* gas-phase electron–NbO2Cl collision process yielding the NbOCl⁺ fragment ion, a neutral O atom and 2 free electrons: r2SCAN-D4//ωB97X-D3(BJ) (remark: not checked against measurements) thermodynamic energy threshold E_thr at 0 K 14.72 eV
* gas-phase dissociative ionization e⁻ + Htfac → tfac⁺ (rearranged) + H + 2 e⁻, parent molecule: trifluoroacetylacetone (enol), tfac: the neutral radical of the trifluoroacetylacetonato ligand: B2GP-PLYP-D3(BJ)//ωB97X-D3(BJ) (remark: this method's mean absolute error is over its lab check's limit) thermodynamic energy threshold E_thr at 0 K 12.94 eV
* electron-induced dipolar dissociation of gaseous SnH(NH2)2 into H⁻ and Sn(NH2)2⁺: PBE0-D3(BJ)//ωB97X-D3(BJ) (remark: not checked against measurements) thermodynamic energy threshold E_thr at 0 K 8.84 eV
* gas-phase dissociative ionization e⁻ + AlCl2(OMe) → AlCl2⁺ + OCH3 + 2 e⁻: B2GP-PLYP-D3(BJ)//ωB97X-D3(BJ) (remark: not checked against measurements) thermodynamic energy threshold E_thr at 0 K 12.66 eV
* OH⁻ formation from gaseous AlF(OH) by electron-induced ion-pair dissociation, leaving AlF⁺: PBE0-D3(BJ)//ωB97X-D3(BJ) (remark: not checked against measurements) thermodynamic energy threshold E_thr at 0 K 11.30 eV
* gas-phase dissociative ionization e⁻ + CF3C≡CH → CF3⁺ + C2H + 2 e⁻, parent molecule: 3,3,3-trifluoropropyne: PBE0-D3(BJ)//ωB97X-D3(BJ) thermodynamic energy threshold E_thr at 0 K 14.38 eV
* gas-phase dissociative ionization e⁻ + tBuCl → CH3CClCH3 + CH3⁺ + 2 e⁻, parent molecule: tert-butyl chloride: CCSD(T)//ωB97X-D3(BJ) thermodynamic energy threshold E_thr at 0 K 13.53 eV
* gas-phase electron–FeI2 collision process yielding the FeI⁺ fragment ion, a neutral I atom and 2 free electrons: r2SCAN-D4//ωB97X-D3(BJ) (remark: not checked against measurements; includes a large, rough spin-orbit shift) thermodynamic energy threshold E_thr at 0 K 11.02 eV
* gas-phase dissociative ionization e⁻ + SiHMe3 → SiHMe2⁺ + CH3 + 2 e⁻: ωB97M-V//ωB97X-D3(BJ) (remark: not checked against measurements) thermodynamic energy threshold E_thr at 0 K 10.52 eV
* gas-phase dissociative ionization e⁻ + MoCpMe → MoMe + Cp⁺ + 2 e⁻: PBE0-D3(BJ)//ωB97X-D3(BJ) (remark: not checked against measurements) thermodynamic energy threshold E_thr at 0 K 11.39 eV
* the gas-phase dissociative ionization e⁻ + VO(NH2)2 → V(NH2)2⁺ + O + 2 e⁻: B2GP-PLYP-D3(BJ)//ωB97X-D3(BJ) (remark: not checked against measurements) thermodynamic energy threshold E_thr at 0 K 13.88 eV
* gas-phase dissociative electron attachment e⁻ + 1-C4H8 → CH3CHCHCH2 + H⁻, parent molecule: 1-butene: CCSD(T)//ωB97X-D3(BJ) (remark: not checked against measurements) thermodynamic energy threshold E_thr at 0 K 2.85 eV
* the gas-phase dissociative ionization e⁻ + 1,2,4,5-C6H2F4 → C6H2F3 (SMILES Fc1[c]cc(F)c(F)c1) + F⁺ + 2 e⁻, parent molecule: 1,2,4,5-tetrafluorobenzene: r2SCAN-D4//ωB97X-D3(BJ) thermodynamic energy threshold E_thr at 0 K 22.73 eV
* the gas-phase ion-pair formation e⁻ + ZnMe(CF3) → ZnMe⁺ + CF3⁻ + e⁻: B2GP-PLYP-D3(BJ)//ωB97X-D3(BJ) (remark: not checked against measurements) thermodynamic energy threshold E_thr at 0 K 8.72 eV
* ionizing electron–Si(SH)4 collision in the gas phase that yields the Si(SH)3 cation, a neutral SH fragment and 2 free electrons: r2SCAN-D4//ωB97X-D3(BJ) (remark: not checked against measurements) thermodynamic energy threshold E_thr at 0 K 10.27 eV
* ionizing electron–Al(NCO)3 collision in the gas phase that yields the Al(NCO)2 cation, a neutral NCO fragment and 2 free electrons: ωB97M-V//ωB97X-D3(BJ) (remark: not checked against measurements) thermodynamic energy threshold E_thr at 0 K 12.84 eV